Simulation summary

PBEsol+DMFT gives Hg2CuAs2O8 in #2 a largest persistent d-electron local moment in the paramagnet of 0.842 Bohr magnetons and a maximum short-time (τ = 0) d-shell moment of 0.934 Bohr magnetons. HSE06 predicts that Pd5Ge in #155 has an E_form of -0.35 eV atom⁻¹. PBEsol+D3 gives Cd2CaLi2Te4 in #12 a calculated bandgap of 1.28 eV. EAM (force field) gives Ag3Au2 in #71 an average volume per atom of 16.8 A^3/atom. HSE12s gives AlIn2ScN4 in #65 a calculated bandgap of 2.37 eV. HSE06 predicts that PbRb2O3 in #36 (same cell size and shape as Cs2PbO3) has a calculated bandgap of 2.53 eV. rev-vdW-DF2 predicts that BiSnO2Br in #107 has an average volume per atom of 20.1 A^3/atom. PBEsol gives InRh2Y2 in #71 a density of states within about 0.2 eV of the Fermi energy of 0.613 states/eV per atom, a VRH shear modulus G of 35.28 GPa, a Young's modulus (Voigt–Reuss–Hill average) of 95.80 GPa, a direction-averaged Drude plasma frequency of 3.734 eV, a (ρλ)_avg over directions of 16.15 10⁻¹⁶ Ω m² and a Poisson's ratio (Hill) of 0.358. HSE06 gives L12 Fe3Ga in Pm-3m (+4.5% shear strain between [001] and [110]) (remark: without LO-TO splitting) an ω_max(Γ) of 300 cm-1. r2SCAN-L predicts that Sc2NiP in Amm2 has an E_form of -1.05 eV atom⁻¹. PET-MAD-S 1.6 (machine-learned potential) gives CuIn5 in #164 an E_form of 0.05 eV atom⁻¹. r2SCAN predicts that ordered Rb0.6Na0.4I in #71 (remark: doubtful) has a mh* (harmonic average over directions) of 1.174 m_e.